First-principles data

formula & system & theory & remark & result \\
\hline
Mg in place of one Ni atom in the top plane of the Ni-terminated δ-Ni2Si(100) surface & axes b < a < c & r²SCAN+rVV10 on rescaled rev-vdW-DF2 geometries & the same calculation in rev-vdW-DF2 missed its lab check on pure metals; the clean slab may be magnetic; run without spin, though it may be magnetic & reaction energy for substituting Mg for Ni, consuming solid Mg and forming ferromagnetic solid Ni -0.53 eV \\
W_Ta substitutional defect in amorphous Ta$_{36}$Si$_{14}$N$_{50}$ & mean over sites & RPBE on r²SCAN geometries & not checked against measurements; a learned potential made the glass; only 1 site gave a value & site-substitution energy against elemental bulk W and Ta 0.99 eV \\
Si_Rh in Rh(110) (site depth 5.2 Å) & - & RPBE on rescaled rev-vdW-DF2 geometries & the same calculation in rev-vdW-DF2 missed its lab check on pure metals & Si_Rh defect formation energy with chemical potentials from solid Si and solid Rh -1.35 eV \\
Ag_Ta in Ta(110) (site depth 4.6 Å) & - & BEEF-vdW on rescaled rev-vdW-DF2 geometries & the same calculation in rev-vdW-DF2 missed its lab check on pure metals & Ag_Ta defect formation energy with chemical potentials from solid Ag and solid Ta 0.91 eV \\
Cl in place of one Ni atom 5.2 Å below the ferromagnetic Ni(100) surface & - & r²SCAN+rVV10 on rescaled rev-vdW-DF2 geometries & the same calculation in rev-vdW-DF2 missed its lab check on pure metals & formation energy of substitutional Cl on the Ni site, with μ_Cl from gas-phase HCl − ½ H$_{2}$ and μ_Ni from ferromagnetic bulk Ni 3.22 eV \\
Ni-doped stepped Ru(10-15) (one dopant atom on the Ru site 0.8 Å below the surface) & - & RPBE on rescaled rev-vdW-DF2 geometries & the same calculation in rev-vdW-DF2 missed its lab check on pure metals & energy change on replacing one Ru with Ni (solid Ru and ferromagnetic solid Ni reservoirs) 0.02 eV; energy of the impurity at this site relative to the same kind of site 3.9 Å deep (negative means more stable here) -0.31 eV \\
Ni/Si-terminated NiSi(111) with one Si atom 0.3 Å below the surface replaced by C & axes b < a < c & RPBE on rescaled rev-vdW-DF2 geometries & the same calculation in rev-vdW-DF2 missed its lab check on pure metals & ΔE$_{f}$(C_Si) vs. CH$_{4}$(g) − 2 H$_{2}$(g) and solid Si 3.86 eV; energy of the impurity at this site relative to the same kind of site 4.9 Å deep (negative means more stable here) -0.77 eV \\
P_Ti in Ti(0001) (site depth 2.2 Å) & - & r²SCAN+rVV10 on rescaled rev-vdW-DF2 geometries & the same calculation in rev-vdW-DF2 missed its lab check on pure metals; magnetic, but relaxed without spin; run without spin, though it may be magnetic & E$_{form}$(P_Ti) with respect to PH$_{3}$(g) − 3/2 H$_{2}$(g) and solid Ti -2.10 eV; energy of the impurity at this site relative to the same kind of site 4.5 Å deep (negative means more stable here) 0.20 eV \\
C in place of one Si atom 0.3 Å below the Si-terminated C49-TiSi2(021) surface & axes a < c < b, C relaxes off the site & rev-vdW-DF2 & this method missed its lab check on pure metals; the real surface would probably be partly covered by its own adatoms & ΔE$_{f}$(C_Si) vs. CH$_{4}$(g) − 2 H$_{2}$(g) and solid Si 2.82 eV; energy of the impurity at this site relative to the same kind of site 5.1 Å deep (negative means more stable here) -1.22 eV \\
P in place of one Mo atom 4.0 Å below the stepped Mo(321) surface & - & BEEF-vdW on rescaled rev-vdW-DF2 geometries & the same calculation in rev-vdW-DF2 missed its lab check on pure metals & E$_{form}$(P_Mo) with respect to PH$_{3}$(g) − 3/2 H$_{2}$(g) and solid Mo 0.06 eV \\
Co/Si-terminated CoSi$_{2}$(110) with one Si atom 1.9 Å below the surface replaced by Cu & - & r²SCAN+rVV10 on rescaled rev-vdW-DF2 geometries & the same calculation in rev-vdW-DF2 missed its lab check on pure metals & Cu_Si defect formation energy with chemical potentials from solid Cu and solid Si 1.82 eV; energy of the impurity at this site relative to the same kind of site 3.8 Å deep (negative means more stable here) 0.18 eV \\
N_Pt in Pt(111) (site depth 2.3 Å) & N relaxes off the site & r²SCAN+rVV10 on rescaled rev-vdW-DF2 geometries & the same calculation in rev-vdW-DF2 missed its lab check on pure metals; metastable, as the impurity lies over 1 eV lower away from the site & E$_{form}$(N_Pt) with respect to NH$_{3}$(g) − 3/2 H$_{2}$(g) and solid Pt 3.18 eV; energy of the impurity at this site relative to the same kind of site 4.6 Å deep (negative means more stable here) -0.16 eV \\
Si-terminated NiSi$_{2}$(111) with one Ni atom 3.8 Å below the surface replaced by Sn & - & r²SCAN+rVV10 on rescaled rev-vdW-DF2 geometries & the same calculation in rev-vdW-DF2 missed its lab check on pure metals; metastable, as a structure with a displaced host atom lies over 1 eV lower & substitution energy (Sn taken from solid α-Sn, Ni returned to ferromagnetic solid Ni) 5.82 eV \\
Al/Co-terminated CoAl(110) with one Co atom 0.2 Å below the surface replaced by As & As relaxes off the site & RPBE on rescaled rev-vdW-DF2 geometries & the same calculation in rev-vdW-DF2 missed its lab check on pure metals & ΔE for host + AsH$_{3}$(g) → host with As replacing one Co + 3/2 H$_{2}$(g) + Co(s, ferromagnetic) -0.53 eV; energy of the impurity at this site relative to the same kind of site 4.1 Å deep (negative means more stable here) -3.09 eV \\
Ga_Cu in Cu(100) (site depth 5.4 Å) & - & RPBE on rescaled rev-vdW-DF2 geometries & the same calculation in rev-vdW-DF2 missed its lab check on pure metals & E$_{form}$(Ga_Cu) with respect to GaH$_{3}$(g) − 3/2 H$_{2}$(g) and solid Cu -1.53 eV \\
Mg in place of one Al atom 2.3 Å below the Al-terminated θ-CuAl2(001) surface & - & RPBE on rescaled rev-vdW-DF2 geometries & the same calculation in rev-vdW-DF2 missed its lab check on pure metals & Mg_Al defect formation energy with chemical potentials from solid Mg and solid Al 0.20 eV; energy of the impurity at this site relative to the same kind of site 4.7 Å deep (negative means more stable here) 0.15 eV \\
Ga in place of one Zr atom 4.3 Å below the Si-terminated ZrSi2(021) surface & axes c < a < b & rev-vdW-DF2 & this method missed its lab check on pure metals & E$_{form}$(Ga_Zr) with respect to GaH$_{3}$(g) − 3/2 H$_{2}$(g) and solid Zr 3.09 eV \\
single P-for-Al substitution 4.2 Å under the mixed Al–Ni termination of NiAl(110) & - & BEEF-vdW on rescaled rev-vdW-DF2 geometries & the same calculation in rev-vdW-DF2 missed its lab check on pure metals & E$_{form}$(P_Al) with respect to PH$_{3}$(g) − 3/2 H$_{2}$(g) and solid Al 1.07 eV \\
As_Al in Al(111) (site depth 4.7 Å) & - & BEEF-vdW on rescaled rev-vdW-DF2 geometries & the same calculation in rev-vdW-DF2 missed its lab check on pure metals & E$_{form}$(As_Al) with respect to AsH$_{3}$(g) − 3/2 H$_{2}$(g) and solid Al -0.12 eV \\
B in place of one Si atom in the top plane of the Si-terminated hexagonal MoSi2(10-11) surface & B relaxes off the site & RPBE on rescaled rev-vdW-DF2 geometries & the same calculation in rev-vdW-DF2 missed its lab check on pure metals; metastable, as a structure with a displaced host atom lies lower & E$_{form}$(B_Si) with respect to BH$_{3}$(g) − 3/2 H$_{2}$(g) and solid Si 0.25 eV; energy of the impurity at this site relative to the same kind of site 4.5 Å deep (negative means more stable here) -0.37 eV \\
Si-terminated TaSi$_{2}$(10-12) with one Ta atom 3.3 Å below the surface replaced by O & O relaxes off the site & r²SCAN+rVV10 on rescaled rev-vdW-DF2 geometries & the same calculation in rev-vdW-DF2 missed its lab check on pure metals & formation energy of substitutional O on the Ta site relative to H$_{2}$O(g) − H$_{2}$(g) and Ta(s) 3.67 eV; energy of the impurity at this site relative to the same kind of site 4.2 Å deep (negative means more stable here) -0.54 eV \\
substitutional Zn at the Si site 2.6 Å below the Si-terminated (011) surface of MnP-type RhSi & axes b < a < c & r²SCAN+rVV10 on rescaled rev-vdW-DF2 geometries & the same calculation in rev-vdW-DF2 missed its lab check on pure metals & Zn_Si defect formation energy with chemical potentials from solid Zn and solid Si 1.58 eV; energy of the impurity at this site relative to the same kind of site 4.2 Å deep (negative means more stable here) 0.03 eV \\
Si-terminated NbSi$_{2}$(10-12) with one Nb atom 3.3 Å below the surface replaced by Mg & - & BEEF-vdW on rescaled rev-vdW-DF2 geometries & the same calculation in rev-vdW-DF2 missed its lab check on pure metals & Mg_Nb defect formation energy with chemical potentials from solid Mg and solid Nb 2.63 eV; energy of the impurity at this site relative to the same kind of site 4.1 Å deep (negative means more stable here) -0.34 eV \\
single Ga-for-Co substitution 0.9 Å under the mixed Co–Si termination of CoSi(100) & Ga relaxes off the site & rev-vdW-DF2 & this method missed its lab check on pure metals; the clean slab may be magnetic & ΔE for host + GaH$_{3}$(g) → host with Ga replacing one Co + 3/2 H$_{2}$(g) + Co(s, ferromagnetic) -0.81 eV \\
As_Co in FM Co(0001) (site depth 1.9 Å) & - & RPBE on rescaled rev-vdW-DF2 geometries & the same calculation in rev-vdW-DF2 missed its lab check on pure metals & ΔE for host + AsH$_{3}$(g) → host with As replacing one Co + 3/2 H$_{2}$(g) + Co(s, ferromagnetic) -0.04 eV; energy of the impurity at this site relative to the same kind of site 4.0 Å deep (negative means more stable here) 0.24 eV \\
single C-for-Al substitution 2.5 Å under the mixed Al–Sc termination of Al$_{3}$Sc(111) & C relaxes off the site & r²SCAN+rVV10 on rescaled rev-vdW-DF2 geometries & the same calculation in rev-vdW-DF2 missed its lab check on pure metals & ΔE$_{f}$(C_Al) vs. CH$_{4}$(g) − 2 H$_{2}$(g) and solid Al 3.32 eV; energy of the impurity at this site relative to the same kind of site 4.9 Å deep (negative means more stable here) -0.23 eV \\
Cu in place of one W atom 5.1 Å below the Si-terminated tetragonal WSi2(112) surface & - & rev-vdW-DF2 & this method missed its lab check on pure metals & Cu_W defect formation energy with chemical potentials from solid Cu and solid W 2.33 eV \\
one gallium atom incorporated in gamma-phase TiAl at the aluminum lattice site 2.7 Å below the (110) surface terminated by aluminum & indices of the four-atom cell & RPBE on rescaled rev-vdW-DF2 geometries & the same calculation in rev-vdW-DF2 missed its lab check on pure metals & E$_{form}$(Ga_Al) with respect to GaH$_{3}$(g) − 3/2 H$_{2}$(g) and solid Al -1.23 eV; energy of the impurity at this site relative to the same kind of site 5.5 Å deep (negative means more stable here) 0.02 eV \\
Mo in place of one Si atom 2.1 Å below the Ru/Si-terminated CsCl-type RuSi(110) surface & - & r²SCAN+rVV10 on rescaled rev-vdW-DF2 geometries & the same calculation in rev-vdW-DF2 missed its lab check on pure metals & Mo_Si defect formation energy with chemical potentials from solid Mo and solid Si 1.70 eV; energy of the impurity at this site relative to the same kind of site 4.2 Å deep (negative means more stable here) -0.60 eV \\
Ta-substituted Pd(111) (one host atom replaced in the top layer) & - & r²SCAN+rVV10 on rescaled rev-vdW-DF2 geometries & the same calculation in rev-vdW-DF2 missed its lab check on pure metals & Ta_Pd defect formation energy with chemical potentials from solid Ta and solid Pd -2.37 eV; energy of the impurity at this site relative to the same kind of site 4.5 Å deep (negative means more stable here) 0.87 eV \\
Al-terminated Al$_{3}$Ti(110) with one Ti atom 1.3 Å below the surface replaced by Ta & - & rev-vdW-DF2 & this method missed its lab check on pure metals & Ta_Ti defect formation energy with chemical potentials from solid Ta and solid Ti 0.23 eV; energy of the impurity at this site relative to the same kind of site 4.0 Å deep (negative means more stable here) -0.04 eV \\
Ge in place of one Ir atom 4.4 Å below the Al/Ir-terminated IrAl(110) surface & - & RPBE on rescaled rev-vdW-DF2 geometries & the same calculation in rev-vdW-DF2 missed its lab check on pure metals & Ge_Ir defect formation energy with chemical potentials from solid Ge and solid Ir 3.23 eV \\